Computed values

With DFT-PBEsol, we obtain for ZrPd₃Ge₂Si₂ [Pm] (on the lattice of ZrCo3Ge2Si2) a B0 of 258 GPa. With SevenNet-l3i5 (machine-learned potential), we obtain for Nb₇Ir [R-3m] a B0 of 201 GPa. Calculations on ZnSiBiSb [I2₁2₁2₁] with DFT-r2SCAN yield a B0 of 52 GPa. With SevenNet-0 (machine-learned potential), we obtain for Mn2IrRh2PtAl2 [P-4m2] a B0 of 207 GPa. With DFT-PBEsol, we obtain for ScZrTaO₆ [P-31c] a B0 of 176 GPa. Calculations on FePd4Ni4 [C2/m] with EAM (force field) yield a B0 of 156 GPa. Calculations on BaAgLiSe₂ [Cmme] with DFT-r2SCAN yield a B0 of 43 GPa. Calculations on CaB₂Te₄ [I4/m] with PET-OMAD-S (machine-learned potential) yield a B0 of 29 GPa. Calculations on Hg₂InGa₄ [C2/m] with PET-MAD-S 1.6 (machine-learned potential) yield a B0 of 47 GPa. Calculations on CsRbK₂Cl₄ [P2/m] with DFT-PBEsol yield a B0 of 17 GPa. With PET-OMat-S (machine-learned potential), we obtain for YScFe₂CGe₂ [Cm] a B0 of 118 GPa. With DFT-PBEsol, we obtain for ZrIr₇ [Fm-3m] a B0 of 342 GPa.